According to r2SCAN, of the electrons alone, at long wavelengths, Ca<sub>5</sub>Al<sub>2</sub>Sb<sub>6</sub> [Pbam, #55] has a refractive index n of 3.417 and a birefringence of 0.325. According to r2SCAN, from the optical spectrum, barium monogermanide [Cmcm, #63] has a plasma frequency ω<sub>p</sub> of the free electrons of 1.85 eV. According to GGA-PBEsol, LiMoO<sub>3</sub> [Pnma, #62] (wavelength: 633, thickness: 10) has a colour coordinate a* of 33, a CIE b* of -24, a chroma in the L*a*b* color space of 41, a solar absorptance α<sub>s</sub> (flat surface) of 48 %, a luminous transmittance in daylight (10 nm film) of 94 % and a bandwidth of hyperbolic dispersion of 0.00 eV. At the r²SCAN level, BeSnF4 [P21] shows a V/N of 14.4 Å^3/atom. At the an independent-particle absorption spectrum (r2SCAN+rVV10, shifted to HSE06's gap) level, RbSn<sub>2</sub>F<sub>5</sub> [Fmm2, #42] (remark: on HSE06's gap) shows an Abbe value of 19.5 and an optical absorption coefficient α at 240 nm of 42.53 per μm. At the r²SCAN level, Na2ZnSiSe4 [I-42m] shows a computed lowest direct bandgap of 2.52 eV. According to r2SCAN+rVV10, BaBiN [Pmmn, #59] has an enthalpy of formation of -0.45 eV per atom. At the r2SCAN+D4 level, zirconium trichloride [P-1, #2] shows a highest magnetic moment on any atom of 0.49 Bohr magnetons, a μ<sub>0M</sub> of 0.00 T and an energetic preference for ferromagnetism over the lowest-lying alternative ordering of -6 meV per magnetic atom. According to r²SCAN, HfS2 [I41/amd] has a V/N of 23.6 Å^3/atom. According to r2SCAN+rVV10, CsAgSi<sub>2</sub>Cl<sub>6</sub> [Fm-3m, #225] has an enthalpy of formation of -0.92 eV per atom. At the r²SCAN level, LuYPd<sub>2</sub> [Fm-3m, #225] shows an enthalpy of formation of -0.91 eV per atom. According to HSE, CuTeSeCl [P2<sub>1</sub>/c, #14] has a computed energy gap of 1.75 eV. At the phonons alone in r2SCAN, at 300 K level, LiIr [P6<sub>3</sub>/mmc, #194] shows a r2SCAN electron mean free path at room temperature of 7.9 nm. According to GGA-PBEsol, NaCa<sub>3</sub>Cu<sub>2</sub>O<sub>6</sub> [Cm, #8] (wavelength: 633, thickness: 10) has a CIE b* of 9, a chroma in the L*a*b* color space of 9, a solar absorptance α<sub>s</sub> (flat surface) of 70 %, a luminous transmittance in daylight (10 nm film) of 81 %, a bandwidth of hyperbolic dispersion of 1.47 eV and a reflectivity difference ΔR between polarisations at λ = 633 nm of 31 points. According to r²SCAN, scheelite zirconium germanate has an ε<sub>inf</sub> of 4.53, a lowest optical phonon frequency of 169 cm-1, a top of the phonon spectrum at Γ with the LO–TO correction applied of 833 cm-1, a maximum refractive index n over all polarization directions of 2.15 and a max. principal BEC of Zr of 5.25 e. At the r²SCAN level, Sc<sub>3</sub>Ti<sub>2</sub>N<sub>5</sub> [R-3m, #166] shows a V/N of 10.5 Å^3/atom.